Simulation summary

Calculations on the Y–H complex (Y_Zr–H_i) in ordered Hf0.5Zr0.5O2 [Pc] (N↑ − N↓ equivalent to 1 μB at q = +1 and 0 μB at q = 0, higher-lying local minimum at q = 0) with r2SCAN (remark: the same atoms are lower as another defect; one charge would lose its carrier to a band; from an extrapolated curve; such values missed their lab check) yield an E_rel (q = +1, from the q = 0 geometry) of 0.79 eV and a Huang-Rhys parameter for charge state +1, from the relaxed geometry of charge state 0 of 26. Calculations on vanadium (V, which isn't a vacancy) on Si's site next to a vacancy of Si in 4H-SiC [P63mc] (on the hexagonal site of Si and the quasi-cubic site of Si, net spin 2 μB at charge -1 and 1 μB at charge -2) with HISS (remark: the spin is unsure; a lower electronic state was found; such values missed their lab check) yield an E_rel (q = -1, from the q = -2 geometry) of 0.43 eV, a Huang-Rhys parameter for charge state -1, from the relaxed geometry of charge state -2 of 9.4, an effective harmonic phonon energy of the q = -1 potential energy curve in the -1/-2 configuration coordinate diagram of 39 meV, an E_rel (q = -2, from the q = -1 geometry) of 0.49 eV, a Huang-Rhys parameter for charge state -2, from the relaxed geometry of charge state -1 of 9.6 and an effective harmonic phonon energy of the q = -2 potential energy curve in the -1/-2 configuration coordinate diagram of 46 meV. With HSE06, we obtain for a Cu interstitial defect in alpha-Al2O3 [R-3c] (spin-polarized, total moment 1 μB at charge state +2 and 0 μB at charge state +1) (remark: such values missed their lab check) an E_rel (q = +2, from the q = +1 geometry) of 1.46 eV, a Huang-Rhys parameter for charge state +2, from the relaxed geometry of charge state +1 of 19, an effective harmonic phonon energy of the q = +2 potential energy curve in the +2/+1 configuration coordinate diagram of 70 meV, an E_rel (q = +1, from the q = +2 geometry) of 1.51 eV, a Huang-Rhys parameter for charge state +1, from the relaxed geometry of charge state +2 of 20 and an effective harmonic phonon energy of the q = +1 potential energy curve in the +2/+1 configuration coordinate diagram of 69 meV. Calculations on a native Zr interstitial in monoclinic O2Zr [P2_1/c] (spin-polarized, total moment 1 μB at charge state +3 and 0 μB at charge state +2) with DD-r²SCAN (remark: such values missed their lab check) yield an E_rel (q = +3, from the q = +2 geometry) of 0.84 eV, a Huang-Rhys parameter for charge state +3, from the relaxed geometry of charge state +2 of 20, an effective harmonic phonon energy of the q = +3 potential energy curve in the +3/+2 configuration coordinate diagram of 33 meV, an E_rel (q = +2, from the q = +3 geometry) of 0.72 eV, a Huang-Rhys parameter for charge state +2, from the relaxed geometry of charge state +3 of 19 and an effective harmonic phonon energy of the q = +2 potential energy curve in the +3/+2 configuration coordinate diagram of 29 meV. With HSE06, we obtain for a W monovacancy in 2H-Se2W (spin-polarized, total moment 3 μB at charge state -1 and 2 μB at charge state -2) (remark: the spin is unsure; a lower electronic state was found; an unsure charge correction; such values missed their lab check) an E_rel (q = -1, from the q = -2 geometry) of 0.14 eV, a Huang-Rhys parameter for charge state -1, from the relaxed geometry of charge state -2 of 12, an effective harmonic phonon energy of the q = -1 potential energy curve in the -1/-2 configuration coordinate diagram of 11 meV, an E_rel (q = -2, from the q = -1 geometry) of 0.15 eV, a Huang-Rhys parameter for charge state -2, from the relaxed geometry of charge state -1 of 14 and an effective harmonic phonon energy of the q = -2 potential energy curve in the -1/-2 configuration coordinate diagram of 11 meV. With HISS, we obtain for a Re-for-Ga substitution in GaP (spin-polarized, total moment 1 μB at charge state +1 and 0 μB at charge state 0) (remark: such values missed their lab check) an E_rel (q = +1, from the q = 0 geometry) of 0.10 eV, a Huang-Rhys parameter for charge state +1, from the relaxed geometry of charge state 0 of 3.6, an effective harmonic phonon energy of the q = +1 potential energy curve in the +1/0 configuration coordinate diagram of 24 meV, an E_rel (q = 0, from the q = +1 geometry) of 0.10 eV, a Huang-Rhys parameter for charge state 0, from the relaxed geometry of charge state +1 of 3.6 and an effective harmonic phonon energy of the q = 0 potential energy curve in the +1/0 configuration coordinate diagram of 25 meV. With r2SCAN, we obtain for Ti on Si's site next to interstitial H in β-Si3N4 [P63/m] (net spin 0 μB at charge -1 and 1 μB at charge -2) (remark: such values missed their lab check) an E_rel (q = -1, from the q = -2 geometry) of 0.73 eV, a Huang-Rhys parameter for charge state -1, from the relaxed geometry of charge state -2 of 11, an effective harmonic phonon energy of the q = -1 potential energy curve in the -1/-2 configuration coordinate diagram of 54 meV, an E_rel (q = -2, from the q = -1 geometry) of 0.72 eV, a Huang-Rhys parameter for charge state -2, from the relaxed geometry of charge state -1 of 11 and an effective harmonic phonon energy of the q = -2 potential energy curve in the -1/-2 configuration coordinate diagram of 52 meV. With r2SCAN, we obtain for the Ga–vacancy complex (Ga_Zn–V_O) in OZn (N↑ − N↓ equivalent to 0 μB at q = +3 and 1 μB at q = +2, higher-lying local minimum at q = +2) (remark: one charge is never the lowest (negative U); the pair isn't bound at some charges; such values missed their lab check) an E_rel (q = +3, from the q = +2 geometry) of 1.10 eV, a Huang-Rhys parameter for charge state +3, from the relaxed geometry of charge state +2 of 69, an effective harmonic phonon energy of the q = +3 potential energy curve in the +3/+2 configuration coordinate diagram of 14 meV and an effective harmonic phonon energy of the q = +2 potential energy curve in the +3/+2 configuration coordinate diagram of 13 meV. With HSE06, we obtain for the Al–vacancy complex (Al_Si–V_O) in low quartz (O2Si) (spin-polarized, total moment 1 μB at charge state 0 and 0 μB at charge state -1) (remark: one charge is never the lowest (negative U); such values missed their lab check) an E_rel (q = 0, from the q = -1 geometry) of 1.73 eV, a Huang-Rhys parameter for charge state 0, from the relaxed geometry of charge state -1 of 43, an effective harmonic phonon energy of the q = 0 potential energy curve in the 0/-1 configuration coordinate diagram of 35 meV, an E_rel (q = -1, from the q = 0 geometry) of 2.17 eV, a Huang-Rhys parameter for charge state -1, from the relaxed geometry of charge state 0 of 37 and an effective harmonic phonon energy of the q = -1 potential energy curve in the 0/-1 configuration coordinate diagram of 53 meV. With DD-r²SCAN, we obtain for Os on Sn's site in rutile SnO2 [P42/mnm] (net spin 1 μB at charge +3 and 0 μB at charge +2) (remark: a lower electronic state was found; such values missed their lab check) an E_rel (q = +3, from the q = +2 geometry) of 0.77 eV, a Huang-Rhys parameter for charge state +3, from the relaxed geometry of charge state +2 of 20, an effective harmonic phonon energy of the q = +3 potential energy curve in the +3/+2 configuration coordinate diagram of 30 meV, an E_rel (q = +2, from the q = +3 geometry) of 0.81 eV, a Huang-Rhys parameter for charge state +2, from the relaxed geometry of charge state +3 of 20 and an effective harmonic phonon energy of the q = +2 potential energy curve in the +3/+2 configuration coordinate diagram of 32 meV. With r2SCAN, we obtain for a Sb-for-N substitution in AlN (spin-polarized, total moment 2 μB at charge state +2 and 1 μB at charge state +1) (remark: the spin is unsure; such values missed their lab check) an E_rel (q = +2, from the q = +1 geometry) of 0.59 eV, a Huang-Rhys parameter for charge state +2, from the relaxed geometry of charge state +1 of 10, an effective harmonic phonon energy of the q = +2 potential energy curve in the +2/+1 configuration coordinate diagram of 45 meV, an E_rel (q = +1, from the q = +2 geometry) of 0.64 eV, a Huang-Rhys parameter for charge state +1, from the relaxed geometry of charge state +2 of 11 and an effective harmonic phonon energy of the q = +1 potential energy curve in the +2/+1 configuration coordinate diagram of 48 meV. Calculations on the Mg–vacancy complex (Mg_Zn–V_Zn) in GaInO4Zn [P2/m] (ordered cations, spin moment of 1 μB in the -1 charge state and 0 μB in the -2 charge state) with r2SCAN (remark: one charge is never the lowest (negative U); from an extrapolated curve; such values missed their lab check) yield an E_rel (q = -1, from the q = -2 geometry) of 0.36 eV and a Huang-Rhys parameter for charge state -1, from the relaxed geometry of charge state -2 of 7.6. With DD-RSH-CAM, we obtain for a Nb-for-Si substitution in zinc-blende Ge0.5Si0.5 (remark: a charge may not be stable; unreliable, as a larger cell changes the relaxation energy greatly) an E_rel (e⁻ capture at q = 0) of 0.17 eV and an average phonon energy for electron capture in charge state 0 of 23 meV. With HISS, we obtain for a Hg-for-Ti substitution in rutile O2Ti [P4_2/mnm] (spin-polarized, total moment 0 μB at charge state +2 and 1 μB at charge state +1) (remark: one charge is never the lowest (negative U); depends on the cell's size; such values missed their lab check) an E_rel (q = +2, from the q = +1 geometry) of 1.08 eV, a Huang-Rhys parameter for charge state +2, from the relaxed geometry of charge state +1 of 18, an effective harmonic phonon energy of the q = +2 potential energy curve in the +2/+1 configuration coordinate diagram of 53 meV, an E_rel (q = +1, from the q = +2 geometry) of 1.22 eV, a Huang-Rhys parameter for charge state +1, from the relaxed geometry of charge state +2 of 21 and an effective harmonic phonon energy of the q = +1 potential energy curve in the +2/+1 configuration coordinate diagram of 53 meV. Calculations on a Sc-for-Hf substitution in HfO2 [Pca2_1] (spin-polarized, total moment 2 μB at charge state +1 and 1 μB at charge state 0) with HISS (remark: the same atoms are lower as another defect; such values missed their lab check) yield an E_rel (q = +1, from the q = 0 geometry) of 1.34 eV, a Huang-Rhys parameter for charge state +1, from the relaxed geometry of charge state 0 of 42, an effective harmonic phonon energy of the q = +1 potential energy curve in the +1/0 configuration coordinate diagram of 28 meV, an E_rel (q = 0, from the q = +1 geometry) of 1.44 eV, a Huang-Rhys parameter for charge state 0, from the relaxed geometry of charge state +1 of 42 and an effective harmonic phonon energy of the q = 0 potential energy curve in the +1/0 configuration coordinate diagram of 30 meV. Calculations on a Zn-for-Mg substitution in MgO (spin-polarized, total moment 1 μB at charge state +1 and 0 μB at charge state 0) with HSE06 (remark: from an extrapolated curve; such values missed their lab check) yield an E_rel (q = +1, from the q = 0 geometry) of 0.77 eV and a Huang-Rhys parameter for charge state +1, from the relaxed geometry of charge state 0 of 11.